r2SCAN+rVV10 run on LaAgCdP₂ [P3m1] finished: magnetic moment = 0.0 μB per atom
r2SCAN+rVV10 run on Na₂O₂ [P4₂/mnm] finished: formation energy = -1.1 eV per atom; vs experiment: Na2O2 (hexagonal, P-62m): formation enthalpy = -513.2 kJ/mol (298 K)
r²SCAN run on Mg₂Pt [P4/mmm] finished: calculated band gap = 0.0 eV
a calculation of effective masses (r2SCAN on HSE06's structure, without spin-orbit coupling) run on AlAsO4 [I41md] finished: mean hole mass = 1.44 mₑ, density-of-states mass of the electrons = 0.36 mₑ, electron mass in the lightest direction = 0.33 mₑ, electron mass in the heaviest direction = 0.38 mₑ, electrons' distance to the next band at their edge = 2.96 eV, density-of-states mass of the holes = 1.43 mₑ
r2SCAN+rVV10 with independent particles and HSE06's gap, where absorption reaches 1 per μm run on PbTiO₃ [R3m], gap: HSE06, wavelength: 589, thickness: 500 (remark: by direct transitions alone, 0.34 eV above the indirect gap) finished: photon energy at which absorption reaches 1 per μm = 3.70 eV
HSE06 run on KNaRh2O4 [P2/m] finished: calculated least direct gap = 2.86 eV
HSE06 run on Sn2OF2 [C2/m] finished: calculated least direct gap = 3.49 eV
AMSET (r2SCAN's bands fitted to HSE06's, with spin-orbit coupling) run on Tl₃SCl [C2/m] finished: Seebeck coefficient with 10¹⁹ electrons per cm³ at 300 K by AMSET = -269 μV/K, rate at which polar phonons scatter electrons in the pure crystal at 300 K = 129.6 per ps, share of polar phonons in the pure crystal's scattering of electrons at 300 K = 94 %
HSE06 run on Sr₃As₁₄ [P2₁/c] finished: calculated band gap = 1.6 eV
r²SCAN run on AlSbO₄ [I4₁md] finished: volume = 10 Å³ per atom
r²SCAN run on IrZn [C2/m] finished: volume = 14 Å³ per atom
HSE06 run on chalcopyrite LiAlTe₂ finished: calculated band gap = 3.1 eV
r²SCAN run on Os₆RhIr [P6̄m2] finished: volume = 14 Å³ per atom
r2SCAN+D4 run on Lu2AgCuSe4 [Pmn21] finished: magnetic moment = 0.0 μB per atom
r²SCAN run on IrBeP [P213] finished: density = 9.59 g/cm³, cohesive energy = 5.09 eV/atom, states at Fermi level = 0.60 per eV per atom
r²SCAN run on α-HfF₄ finished: formation energy = -4.1 eV per atom; vs experiment: HfF4 (monoclinic, C2/c): formation enthalpy = -461.4 kcal/mol, or -4.002 eV/atom (298 K)
r²SCAN run on Li₃(N₃)Cl₂ [C2/m] (remark: without LO-TO splitting) finished: highest zone-center phonon = 2207 cm⁻¹
r²SCAN run on Zn₂BeSi₂O₇ [P4̄2₁m] finished: volume = 10 Å³ per atom
r2SCAN+rVV10 run on shandite-type Ni₃In₂S₂ finished: magnetic moment = 0.0 μB per atom
DD-RSH-CAM with spin-orbit coupling run on Zn₂P₂Se₆ [C2/m] finished: calculated excess of the least direct gap over the band gap by DD-RSH-CAM = 0.27 eV
r2SCAN+rVV10 run on SrC₆H [R3m] finished: share of sunlight that a flat surface absorbs = 51 %, reflectance at 633 nm = 45 %
r²SCAN run on NbBeSi [P6₃/mmc] finished: volume = 13 Å³ per atom
PBEsol run on HfTiN [Cmmm] finished: phonon-limited resistivity at 300 K = 27 μΩ cm
r2SCAN+rVV10 run on BaCdSbP [P4/nmm] finished: formation energy = -0.8 eV per atom